Relaxed structures from a DFT study of Ag on Si's site in SiC (F-43m)

They can include metastable forms and reference structures, such as a clean host or a free molecule. Learned potentials proposed many of the starting structures, and made any amorphous part.

A periodic cell (AgC128Si127, charge -1), relaxed in HSE06:
256
Lattice="-8.6976 8.6976 8.6976 8.6976 -8.6976 8.6976 8.6976 8.6976 -8.6976" pbc="T T T"
Si 8.686 6.526 -6.526
C 7.606 5.423 -5.423
C 7.606 9.782 -5.443
Si 6.516 6.525 -4.351
Si 6.524 10.868 -4.355
Si 4.347 4.348 -4.347
Si 8.695 4.348 -4.347
C 3.264 3.26 -3.26
C 7.613 3.26 -3.26
C 11.951 3.266 -3.266
C 5.433 5.436 -3.259
C 9.784 5.439 -3.265
C 7.609 7.612 -3.267
C 5.433 9.785 -3.261
C 3.263 11.957 -3.262
C 3.248 7.611 -3.25
Si 4.359 2.176 -2.176
Si 8.697 2.174 -2.174
Si 13.038 2.179 -2.178
Si 2.173 4.342 -2.17
Si 6.526 4.352 -2.176
Si 10.868 4.354 -2.177
Si 4.346 6.523 -2.173
Si 8.697 6.527 -2.18
Si 2.168 8.698 -2.167
Si 6.523 8.697 -2.179
Si 4.351 10.871 -2.174
Si 2.181 13.049 -2.173
C 16.129 1.215 -1.215
C 3.286 1.092 -1.092
C 7.612 1.087 -1.087
C 11.951 1.089 -1.089
C 1.091 3.255 -1.084
C 5.445 3.267 -1.089
C 9.782 3.265 -1.088
C 14.096 3.291 -1.086
C 3.263 5.436 -1.087
C 7.613 5.441 -1.089
C 1.084 7.608 -1.083
C 5.436 7.612 -1.088
C 3.26 9.786 -1.085
C 7.612 9.781 -1.089
C 1.087 11.964 -1.086
Ag 0 0 0
Si 4.357 0 0
Si 8.697 0 0
Si 13.037 0 0
Si 2.211 2.187 0.004
Si 6.525 2.177 0.001
Si 10.869 2.177 0
Si 15.183 2.187 -0.003
Si -0.001 4.336 0
Si 4.366 4.362 0
Si 8.697 4.353 0
Si 13.028 4.363 0
Si 2.174 6.519 0.001
Si 6.529 6.53 0
Si -0.001 8.698 0
Si 4.348 8.698 0
Si 2.174 10.877 0
Si -0.001 13.059 0
C 3.286 -1.092 1.092
C 7.612 -1.087 1.087
C 11.951 -1.089 1.09
C 5.443 1.089 1.09
C 9.782 1.087 1.087
C 14.108 1.092 1.092
C 3.298 3.291 1.087
C 7.612 3.265 1.088
C 11.949 3.267 1.089
C 1.087 5.431 1.086
C 5.448 5.448 1.087
C 9.781 5.441 1.089
C 3.26 7.609 1.086
C 7.612 7.615 1.089
C 1.084 9.787 1.083
C 5.436 9.783 1.089
C 3.263 11.959 1.088
C 1.091 14.141 1.084
C 16.129 -1.214 1.215
C 1.265 1.215 1.215
Si 4.359 -2.176 2.177
Si 8.697 -2.174 2.174
Si 13.038 -2.179 2.179
Si 2.211 0.004 2.187
Si 6.525 0 2.177
Si 10.869 0 2.177
Si 15.183 -0.003 2.187
Si 0.011 2.172 2.172
Si 4.356 2.179 2.179
Si 8.697 2.174 2.174
Si 13.035 2.176 2.177
Si 2.181 4.347 2.173
Si 6.526 4.354 2.177
Si 10.868 4.351 2.176
Si 0 6.518 2.171
Si 4.351 6.524 2.175
Si 8.697 6.527 2.18
Si -2.169 8.698 2.168
Si 2.168 8.697 2.168
Si 6.523 8.698 2.179
Si -0.001 10.878 2.171
Si 4.346 10.872 2.174
Si 2.173 13.053 2.171
C 3.264 -3.26 3.26
C 7.613 -3.26 3.26
C 11.951 -3.266 3.266
C 1.091 -1.084 3.255
C 5.445 -1.089 3.267
C 9.782 -1.088 3.265
C 14.097 -1.086 3.291
C 3.298 1.087 3.291
C 7.612 1.088 3.265
C 11.949 1.089 3.267
C 1.09 3.275 3.275
C 5.443 3.266 3.266
C 9.781 3.26 3.26
C 14.13 3.26 3.261
C -1.087 5.433 3.259
C 3.263 5.439 3.263
C 7.61 5.439 3.265
C -3.25 7.611 3.25
C 1.084 7.609 3.257
C 5.433 7.61 3.262
C -1.085 9.787 3.257
C 3.248 9.785 3.25
C 7.609 9.783 3.267
C 1.086 11.963 3.259
C 5.433 11.96 3.26
Si 4.347 -4.347 4.348
Si 8.695 -4.347 4.348
Si 2.173 -2.17 4.342
Si 0 0 4.337
Si 2.181 2.173 4.347
Si -4.348 4.348 4.348
Si 8.699 4.347 4.347
Si -2.171 6.521 4.344
Si 2.17 6.522 4.347
Si -4.332 8.698 4.336
Si -0.001 8.698 4.345
Si 4.331 8.698 4.335
Si -2.172 10.874 4.346
Si 2.17 10.875 4.344
Si 6.526 -2.176 4.352
Si 10.868 -2.177 4.354
Si 4.366 0 4.363
Si 8.697 0 4.353
Si 13.029 0 4.363
Si 6.526 2.177 4.354
Si 10.868 2.176 4.352
Si 0.001 4.351 4.351
Si 4.35 4.35 4.35
Si 6.523 6.527 4.356
Si 6.515 10.871 4.352
C 7.606 -5.423 5.424
C 5.433 -3.259 5.436
C 9.784 -3.265 5.44
C 3.263 -1.087 5.436
C 7.613 -1.089 5.441
C 1.087 1.086 5.431
C 5.448 1.087 5.448
C 9.782 1.089 5.441
C -1.087 3.259 5.433
C 3.263 3.262 5.438
C 7.61 3.265 5.439
C -3.254 5.432 5.432
C 1.084 5.438 5.438
C 5.432 5.437 5.438
C 9.788 5.423 5.423
C -5.4 7.611 5.407
C -1.086 7.61 5.433
C 3.251 7.609 5.431
C 7.605 7.614 5.443
C -3.253 9.787 5.431
C 1.085 9.786 5.433
C 5.399 9.784 5.407
Si 8.686 -6.526 6.526
Si 6.515 -4.351 6.525
Si 4.346 -2.174 6.523
Si 8.697 -2.18 6.527
Si 2.174 0 6.519
Si 6.529 0 6.53
Si 0 2.171 6.518
Si 4.351 2.174 6.524
Si 8.697 2.18 6.527
Si -2.171 4.344 6.521
Si 2.17 4.346 6.522
Si 6.523 4.356 6.527
Si -4.342 6.519 6.519
Si -0.001 6.524 6.524
Si 4.337 6.522 6.522
Si 8.708 6.526 6.526
Si -6.486 8.694 6.511
Si -2.173 8.697 6.521
Si 2.171 8.698 6.521
Si 6.485 8.701 6.511
C -7.432 7.483 7.483
C 7.609 -3.267 7.612
C 3.248 -3.25 7.611
C 1.084 -1.083 7.609
C 5.436 -1.089 7.612
C 3.26 1.086 7.609
C 7.612 1.089 7.615
C -3.249 3.25 7.611
C 1.084 3.257 7.609
C 5.433 3.262 7.61
C -5.4 5.407 7.611
C -1.086 5.433 7.61
C 3.251 5.431 7.609
C 7.606 5.443 7.614
C -3.255 7.608 7.609
C 1.085 7.611 7.611
C 5.41 7.606 7.606
Si 2.168 -2.167 8.698
Si 6.523 -2.179 8.698
Si -0.001 0 8.698
Si 4.348 0 8.698
Si -2.169 2.168 8.698
Si 2.168 2.168 8.698
Si 6.523 2.179 8.698
Si -4.332 4.335 8.698
Si -0.001 4.345 8.698
Si 4.331 4.335 8.698
Si -6.486 6.511 8.694
Si -2.173 6.521 8.698
Si 2.171 6.521 8.698
Si 6.485 6.511 8.701
C 7.606 -5.443 9.782
C 5.433 -3.262 9.785
C 3.26 -1.086 9.787
C 7.612 -1.089 9.781
C 1.084 1.083 9.787
C 5.436 1.089 9.783
C 3.248 3.25 9.785
C -1.085 3.257 9.787
C 7.609 3.267 9.784
C -3.253 5.431 9.787
C 1.085 5.433 9.786
C 5.399 5.407 9.784
Si 6.523 -4.355 10.868
Si 4.351 -2.174 10.872
Si 2.174 0 10.877
Si -0.001 2.17 10.878
Si 4.346 2.174 10.872
Si -2.171 4.346 10.874
Si 2.17 4.344 10.875
Si 6.515 4.351 10.871
C 3.263 -3.262 11.957
C 1.087 -1.086 11.965
C 3.263 1.087 11.96
C 1.086 3.258 11.963
C 5.433 3.26 11.96
Si 2.181 -2.173 13.049
Si -0.001 0 13.059
Si 2.173 2.17 13.053
C 1.091 1.084 14.141

A periodic cell (AgC128Si127, charge -1, net moment 2 μB), relaxed in HSE06:
256
Lattice="-8.6976 8.6976 8.6976 8.6976 -8.6976 8.6976 8.6976 8.6976 -8.6976" pbc="T T T"
Si 6.518 6.519 -4.35
Si 4.347 4.348 -4.347
Si 8.695 4.339 -4.34
Si 4.339 8.695 -4.34
C 3.262 3.263 -3.26
C 7.612 3.253 -3.254
C 11.955 3.264 -3.264
C 5.433 5.434 -3.258
C 9.785 5.437 -3.264
C 3.253 7.612 -3.254
C 7.61 7.611 -3.267
C 5.436 9.785 -3.264
C 3.263 11.956 -3.264
Si 4.353 2.177 -2.173
Si 8.697 2.171 -2.17
Si 13.043 2.177 -2.176
Si 6.525 4.349 -2.175
Si 2.177 4.353 -2.173
Si 10.87 4.352 -2.176
Si 4.348 6.526 -2.175
Si 8.697 6.525 -2.18
Si 2.17 8.698 -2.17
Si 6.525 8.698 -2.18
Si 4.352 10.87 -2.176
Si 2.176 13.043 -2.176
C 3.273 1.097 -1.087
C 7.61 1.086 -1.084
C 11.958 1.088 -1.087
C 1.096 3.273 -1.087
C 5.442 3.267 -1.088
C 9.785 3.262 -1.087
C 3.266 5.443 -1.088
C 7.613 5.439 -1.089
C 1.085 7.611 -1.084
C 5.439 7.614 -1.089
C 3.262 9.785 -1.087
C 1.087 11.958 -1.087
Ag -0.001 0 0.041
Si 4.346 0.003 0
Si 8.697 0 0.001
Si 2.204 2.204 0.014
Si 6.522 2.176 0.001
Si 10.873 2.175 0
Si 0.002 4.347 0
Si 4.368 4.369 0.001
Si 8.697 4.351 0
Si 2.175 6.522 0.001
Si 6.531 6.531 -0.001
Si -0.001 8.698 0.001
Si 4.35 8.698 0
Si 2.174 10.873 0
C 3.267 -1.086 1.089
C 7.61 -1.086 1.086
C 11.958 -1.089 1.088
C 5.437 1.089 1.088
C 9.785 1.086 1.086
C 14.127 1.086 1.089
C -1.087 3.267 1.089
C 3.304 3.304 1.085
C 7.611 3.263 1.087
C 11.956 3.263 1.088
C 1.089 5.437 1.088
C 9.783 5.438 1.089
C 5.452 5.452 1.087
C -1.087 7.61 1.086
C 3.262 7.611 1.087
C 7.614 7.615 1.089
C 1.086 9.785 1.086
C 5.437 9.784 1.089
C -1.09 11.958 1.088
C 3.263 11.957 1.088
C 1.086 14.128 1.089
C 1.251 1.252 1.204
Si 4.348 -2.172 2.174
Si 8.697 -2.172 2.171
Si 2.188 0.024 2.177
Si 6.521 0.001 2.174
Si 10.873 -0.001 2.174
Si 15.206 -0.024 2.177
Si 0.023 2.188 2.177
Si 4.351 2.184 2.176
Si 8.697 2.172 2.171
Si 13.046 2.172 2.174
Si -2.172 4.349 2.174
Si 10.871 4.348 2.175
Si 2.183 4.351 2.176
Si 6.525 4.353 2.175
Si 0 6.521 2.174
Si 4.352 6.526 2.175
Si 8.698 6.525 2.178
Si -2.172 8.698 2.171
Si 2.171 8.697 2.171
Si 6.525 8.698 2.178
Si -0.001 10.874 2.174
Si 4.348 10.871 2.175
Si 2.171 13.047 2.174
Si -0.025 15.207 2.177
C 3.261 -3.261 3.26
C 7.611 -3.255 3.256
C 11.952 -3.266 3.265
C 1.085 -1.085 3.25
C 5.438 -1.087 3.263
C 9.784 -1.086 3.261
C 14.105 -1.091 3.286
C -1.086 1.085 3.25
C 3.289 1.091 3.286
C 7.61 1.086 3.261
C 11.956 1.087 3.263
C 1.09 3.29 3.286
C 5.442 3.266 3.265
C 9.783 3.255 3.256
C -1.088 5.439 3.263
C 3.265 5.443 3.265
C 7.611 5.436 3.262
C -3.256 7.611 3.256
C 1.086 7.611 3.261
C 5.436 7.612 3.262
C -1.087 9.785 3.261
C 3.255 9.784 3.256
C -3.267 11.952 3.265
C 1.087 11.956 3.263
C -1.091 14.106 3.286
Si 4.346 -4.347 4.347
Si 8.698 -4.339 4.341
Si 2.168 -2.169 4.339
Si 6.523 -2.173 4.348
Si -0.001 0 4.334
Si 8.697 0 4.349
Si -2.169 2.169 4.339
Si 2.178 2.179 4.348
Si 10.871 2.173 4.348
Si -4.347 4.347 4.347
Si 8.696 4.339 4.342
Si -2.174 6.524 4.348
Si -4.34 8.698 4.341
Si -0.001 8.698 4.349
Si 4.338 8.697 4.342
Si 2.172 10.872 4.348
Si 10.871 -2.174 4.35
Si 4.358 0.002 4.357
Si 6.524 2.174 4.35
Si 0.002 4.358 4.357
Si 4.35 4.35 4.35
Si 2.173 6.524 4.35
Si 6.522 6.522 4.351
Si -2.174 10.871 4.35
C 7.61 -5.414 5.418
C 5.433 -3.258 5.434
C 9.785 -3.258 5.435
C 3.26 -1.088 5.434
C 7.611 -1.087 5.437
C 1.086 1.087 5.431
C 5.444 1.085 5.444
C 9.783 1.087 5.437
C -1.088 3.261 5.434
C 3.263 3.264 5.44
C 7.609 3.258 5.435
C -3.259 5.434 5.434
C 1.085 5.445 5.444
C 5.434 5.435 5.437
C 9.784 5.414 5.418
C -5.415 7.61 5.418
C -1.088 7.612 5.437
C 3.257 7.61 5.435
C 7.607 7.607 5.438
C -3.259 9.786 5.435
C 1.087 9.784 5.437
C 5.414 9.785 5.418
Si 8.706 -6.501 6.515
Si 6.52 -4.346 6.522
Si 4.345 -2.172 6.521
Si 8.697 -2.175 6.524
Si 2.172 0 6.517
Si 6.526 0 6.527
Si -0.001 2.172 6.517
Si 4.348 2.172 6.523
Si 8.697 2.175 6.524
Si -2.173 4.345 6.521
Si 2.171 4.349 6.523
Si 6.52 4.344 6.525
Si -4.346 6.521 6.522
Si -0.001 6.527 6.527
Si 4.344 6.52 6.525
Si 8.688 6.501 6.515
Si -6.502 8.706 6.515
Si -2.176 8.698 6.524
Si 2.175 8.698 6.524
Si 6.501 8.689 6.515
C 7.466 -7.466 7.468
C -7.467 7.466 7.468
C 5.413 -5.414 7.61
C 3.253 -3.254 7.611
C 7.609 -3.261 7.611
C 1.085 -1.085 7.608
C 5.435 -1.088 7.611
C -1.086 1.085 7.608
C 3.258 1.084 7.609
C 7.612 1.087 7.613
C -3.254 3.254 7.611
C 1.083 3.258 7.609
C 5.43 3.255 7.61
C -5.414 5.414 7.61
C -1.088 5.435 7.611
C 3.254 5.431 7.61
C 7.6 5.424 7.61
C -3.261 7.61 7.611
C 1.087 7.612 7.613
C 5.424 7.601 7.61
Si 6.503 -6.504 8.705
Si 4.338 -4.338 8.699
Si 2.169 -2.17 8.697
Si 6.522 -2.176 8.697
Si -0.001 0 8.697
Si 4.346 0 8.697
Si -2.171 2.17 8.697
Si 2.166 2.166 8.697
Si 6.521 2.176 8.698
Si -4.339 4.338 8.699
Si -0.001 4.347 8.697
Si 4.328 4.329 8.699
Si 8.694 4.351 8.698
Si -6.504 6.504 8.705
Si -2.176 6.523 8.697
Si 2.175 6.522 8.698
Si 6.493 6.493 8.712
Si 4.351 8.695 8.698
C 5.434 -3.259 9.786
C 3.259 -1.086 9.786
C 1.082 1.083 9.786
C 5.434 1.086 9.784
C 3.245 3.245 9.784
C -1.087 3.26 9.786
C -3.26 5.434 9.786
C 1.086 5.435 9.784
C 5.393 5.394 9.783
C 7.445 7.446 9.902
Si 4.349 -2.174 10.872
Si 2.172 -0.001 10.876
Si -0.001 2.173 10.876
Si 4.344 2.172 10.872
Si -2.174 4.35 10.872
Si 2.171 4.345 10.872
Si 6.513 4.346 10.874
Si 4.346 6.514 10.874
C 5.436 -5.436 11.957
C 3.262 -3.263 11.958
C 1.086 -1.087 11.964
C -1.088 1.087 11.964
C 3.261 1.086 11.96
C -3.263 3.263 11.958
C 1.086 3.261 11.96
Si 2.176 -2.176 13.049
Si -2.177 2.176 13.049
Si 2.175 2.175 13.049
Si -0.001 0 13.056
C 1.09 1.09 14.136

A periodic cell (AgC128Si127, charge +1, net moment 2 μB), relaxed in DD-r2SCAN (15.3% exact exchange):
256
Lattice="-8.6887 8.6887 8.6887 8.6887 -8.6887 8.6887 8.6887 8.6887 -8.6887" pbc="T T T"
Si 8.699 6.478 -6.477
Si 6.487 8.699 -6.488
C 7.597 5.404 -5.404
C 5.413 7.593 -5.414
Si 4.344 4.345 -4.345
Si 8.691 4.329 -4.329
Si 6.514 6.51 -4.335
Si 4.333 8.692 -4.334
C 3.258 3.26 -3.259
C 7.602 3.25 -3.25
C 11.942 3.26 -3.26
C 5.428 5.428 -3.254
C 9.774 5.428 -3.255
C 3.253 7.603 -3.254
C 7.601 7.602 -3.258
C 5.428 9.775 -3.257
C 3.257 11.946 -3.258
Si 4.354 2.181 -2.177
Si 8.689 2.168 -2.167
Si 6.519 4.344 -2.17
Si 10.859 4.344 -2.169
Si 2.176 4.353 -2.177
Si 4.344 6.519 -2.171
Si 8.688 6.516 -2.171
Si 2.168 8.689 -2.169
Si 6.515 8.689 -2.171
Si 4.343 10.86 -2.169
Si 2.17 13.026 -2.171
C 3.266 1.093 -1.086
C 7.601 1.084 -1.084
C 11.946 1.086 -1.086
C 1.088 3.263 -1.089
C 5.433 3.261 -1.085
C 9.774 3.257 -1.084
C 3.259 5.433 -1.086
C 7.603 5.431 -1.086
C 1.084 7.602 -1.085
C 5.43 7.604 -1.086
C 3.256 9.775 -1.085
C 1.084 11.947 -1.085
Ag -0.013 0.012 0.012
Si 4.35 0.001 0.002
Si 8.688 0 0.001
Si 2.209 2.211 -0.011
Si 6.517 2.173 0
Si 10.859 2.172 0.001
Si 0.001 4.349 -0.001
Si 8.688 4.344 0
Si 4.358 4.36 -0.003
Si 2.171 6.518 0
Si 6.52 6.521 -0.001
Si -0.001 8.688 0.001
Si 4.343 8.688 0
Si 2.171 10.858 0.001
Si -0.003 13.026 0.002
C 3.266 -1.087 1.094
C 7.601 -1.084 1.085
C 11.946 -1.086 1.087
C 5.43 1.087 1.088
C 9.775 1.086 1.086
C 14.117 1.086 1.086
C -1.087 3.259 1.086
C 3.283 3.284 1.091
C 7.602 3.258 1.086
C 11.945 3.259 1.087
C 1.085 5.43 1.087
C 5.437 5.438 1.086
C 9.773 5.431 1.087
C -1.087 7.601 1.086
C 3.256 7.602 1.085
C 7.603 7.605 1.087
C 1.083 9.775 1.085
C 5.429 9.774 1.086
C -1.088 11.947 1.087
C 3.257 11.945 1.087
C 1.086 14.111 1.094
C 1.254 1.225 1.226
C -1.227 16.123 1.226
Si 4.354 -2.178 2.181
Si 8.689 -2.168 2.168
Si 2.209 -0.011 2.212
Si 6.517 0 2.173
Si 10.859 0 2.173
Si -0.011 2.2 2.201
Si 4.352 2.176 2.177
Si 8.686 2.17 2.171
Si 13.026 2.176 2.176
Si -2.177 4.35 2.176
Si 6.517 4.345 2.17
Si 10.857 4.345 2.172
Si 2.177 4.353 2.174
Si -0.001 6.517 2.173
Si 4.343 6.518 2.169
Si 8.687 6.517 2.17
Si -2.171 8.69 2.17
Si 2.167 8.687 2.168
Si 6.515 8.689 2.171
Si -0.001 10.859 2.173
Si 4.343 10.858 2.171
Si -2.178 13.024 2.177
Si 2.176 13.022 2.181
C 3.258 -3.26 3.26
C 7.602 -3.251 3.251
C 11.942 -3.26 3.26
C 1.089 -1.09 3.264
C 5.433 -1.086 3.261
C 9.774 -1.085 3.258
C -1.087 1.086 3.259
C 3.283 1.091 3.284
C 7.602 1.086 3.259
C 11.945 1.087 3.26
C -3.26 3.259 3.259
C 1.094 3.274 3.275
C 5.434 3.261 3.261
C 9.774 3.257 3.257
C -1.088 5.431 3.26
C 3.259 5.434 3.26
C 7.601 5.43 3.257
C -3.258 7.602 3.257
C 1.084 7.602 3.258
C 5.427 7.603 3.255
C -1.087 9.774 3.259
C 3.249 9.774 3.251
C -3.262 11.942 3.261
C 1.085 11.943 3.261
Si 4.344 -4.345 4.346
Si 8.691 -4.329 4.33
Si 6.519 -2.171 4.345
Si 10.859 -2.17 4.344
Si 0.001 -0.002 4.349
Si 8.688 0 4.345
Si 6.517 2.169 4.345
Si 10.857 2.171 4.345
Si -4.347 4.346 4.346
Si 4.342 4.343 4.344
Si 8.679 4.335 4.335
Si -2.173 6.519 4.345
Si 2.169 6.517 4.344
Si 6.507 6.511 4.334
Si -4.336 8.697 4.335
Si -0.001 8.688 4.345
Si 4.328 8.686 4.33
Si -2.171 10.86 4.345
Si 2.17 10.857 4.345
Si 2.176 -2.177 4.354
Si 4.358 -0.003 4.36
Si -2.177 2.176 4.35
Si 2.177 2.173 4.354
Si -0.004 4.354 4.355
C 7.597 -5.405 5.405
C 5.428 -3.254 5.429
C 9.774 -3.255 5.429
C 3.259 -1.087 5.434
C 7.603 -1.086 5.432
C 1.085 1.086 5.43
C 5.437 1.086 5.439
C 9.773 1.086 5.432
C -1.088 3.259 5.432
C 3.259 3.26 5.435
C 7.601 3.256 5.431
C -3.259 5.43 5.431
C 1.085 5.434 5.434
C 5.428 5.429 5.43
C 9.778 5.42 5.421
C -5.421 7.598 5.42
C -1.088 7.603 5.431
C 3.254 7.602 5.429
C 7.594 7.602 5.422
C -3.257 9.775 5.43
C 1.085 9.773 5.432
C 5.404 9.779 5.405
Si 8.699 -6.477 6.479
Si 6.514 -4.335 6.511
Si 4.344 -2.171 6.519
Si 8.688 -2.171 6.517
Si 2.171 -0.001 6.518
Si 6.52 -0.001 6.521
Si -0.001 2.172 6.518
Si 4.343 2.169 6.518
Si 8.687 2.17 6.517
Si -2.173 4.345 6.519
Si 2.169 4.344 6.518
Si 6.507 4.334 6.512
Si -4.338 6.517 6.518
Si -0.002 6.519 6.519
Si 4.334 6.511 6.512
Si 8.651 6.488 6.489
Si -6.489 8.726 6.488
Si -2.171 8.689 6.517
Si 2.17 8.688 6.517
Si 6.476 8.677 6.479
Si 4.334 10.862 6.511
C -7.478 7.477 7.478
C 5.413 -5.414 7.594
C 3.254 -3.255 7.603
C 7.601 -3.259 7.603
C 1.084 -1.085 7.602
C 5.43 -1.087 7.604
C -1.087 1.086 7.602
C 3.256 1.084 7.603
C 7.603 1.086 7.605
C -3.258 3.257 7.603
C 1.084 3.257 7.602
C 5.427 3.254 7.603
C -5.421 5.42 7.598
C -1.088 5.431 7.603
C 3.254 5.428 7.602
C 7.594 5.422 7.602
C -3.26 7.603 7.604
C 1.085 7.603 7.604
C 5.424 7.599 7.599
Si 6.487 -6.488 8.699
Si 4.333 -4.334 8.692
Si 2.168 -2.17 8.69
Si 6.515 -2.171 8.689
Si -0.001 0 8.689
Si 4.343 0 8.689
Si -2.171 2.17 8.69
Si 2.167 2.168 8.688
Si 6.515 2.17 8.689
Si -4.336 4.335 8.697
Si -0.001 4.344 8.689
Si 4.328 4.329 8.686
Si -6.489 6.488 8.726
Si -2.171 6.517 8.69
Si 2.17 6.516 8.688
Si 6.476 6.478 8.678
Si 4.339 8.687 8.687
C 5.428 -3.257 9.776
C 3.256 -1.086 9.776
C 1.083 1.084 9.775
C 5.429 1.086 9.775
C -1.087 3.258 9.775
C 3.249 3.25 9.775
C -3.257 5.43 9.775
C 1.085 5.431 9.774
C 5.404 5.404 9.78
Si 4.343 -2.17 10.86
Si 2.171 0.001 10.859
Si -0.001 2.173 10.859
Si 4.343 2.171 10.859
Si -2.171 4.345 10.86
Si 2.17 4.344 10.858
Si 4.334 6.51 10.862
C 3.257 -3.258 11.947
C 1.084 -1.085 11.948
C -1.088 1.087 11.947
C 3.257 1.086 11.945
C -3.262 3.261 11.943
C 1.085 3.261 11.943
Si 2.17 -2.171 13.026
Si -0.003 0.001 13.027
Si -2.178 2.176 13.024
Si 2.176 2.181 13.023
C 1.086 1.093 14.111
C -1.227 1.225 16.123
